DFT results

compound & symmetry & case & functional & remark & result & experimental value \\
\hline
Ta6C2N & P312 & - & PBE & - & electronic DOS in a window of about ±0.4 eV centered on the Fermi energy 0.332 states/eV per atom & - \\
orthorhombic As3GaIn4P2 & No. 44 & - & LAK & doubtful: it includes the strain energy of another functional's geometry & mixing enthalpy with respect to Imm2 Ga5P2As3 and Imm2 In5P2As3 11.97 meV/atom & - \\
GeCSi6 & R3 & Ga substituting for Ge, 1 in 4 & PBEsol & - & electronic DOS in a window of about ±0.4 eV centered on the Fermi energy 0.132 states/eV per atom & - \\
monoclinic BiNaO2 & No. 15 & (001) slab, film thickness 9.6 Å & LAK & - & calculated energy band gap 2.35 eV & - \\
rhombohedral Al3CuHf2 & No. 166 & - & PBE & - & cell parameter a 5.274 Å; length of lattice vector c 12.46 Å & - \\
rhombohedral C2SiV & No. 160 & (11-20) slab, film thickness 4.6 Å & LDA & doubtful: it includes the strain energy of another functional's geometry & surface energy 2.55 J m⁻² & - \\
rutile F2Ni & - & neutral point defect V_F, supercell size: 24 atoms & PBE0 & - & calculated highest occupied to lowest unoccupied eigenvalue gap 2.250 eV; total magnetic moment per cell 1 μ_B; maximum local spin moment 1.752 μ_B & - \\
orthorhombic H4O3Sr & No. 26 & atomically thin sheet, N = 2 layers & PBE+D3(BJ) & - & cleaving energy 1.08 J m⁻² & - \\
monoclinic BiSb3Se2Te4 & No. 8 & - & PET-OMat-S+D3(BJ) (machine-learned potential) & without LO-TO splitting & highest Γ-point phonon frequency 175 cm⁻¹ & - \\
monoclinic GeNiPt3Si3 & No. 6 & - & PET-OMat-S (machine-learned potential) & - & K_0 159 GPa & - \\
ilmenite-type LiNbO3 & - & (0001) slab, film thickness 14.2 Å & PBEsol & - & ionization potential 6.74 eV & - \\
zinc-blende InP & No. 216 & (110) slab, film thickness 4.2 Å & HSE06@PBE & - & calculated direct band gap 2.476 eV & bulk InP (sphalerite, F-43m): band gap 1.35 eV (at Γ) \\
rhombohedral B2MgO6Ti & No. 148 & neutral point defect Mg_Ti, supercell size: 40 atoms & SCAN & - & total magnetic moment per cell 2 μ_B; maximum local spin moment 0.182 μ_B & - \\
cubic ordered Ta0.5Nb0.5Co2 & No. 216 & point defect Zn_Co, site fraction 1/16 & PBEsol & - & cell parameter a 6.661 Å; ⟨d_NN⟩ (dopant site, 6-fold coordination) 2.379 Å; lattice volume change on a per-atom basis 1.051 % & - \\
cubic CaF2 & No. 225 & neutral point defect H_i, 24-site supercell, μ_Ca at the Ca-rich limit & r2SCAN & - & formation energy E_f 2.51 eV & - \\
tetragonal Ge2LaPd2 & No. 139 & neutral point defect V_Pd, supercell size: 25 atoms & PBE & - & electronic DOS in a window of about ±0.4 eV centered on the Fermi energy 0.608 states/eV per atom & - \\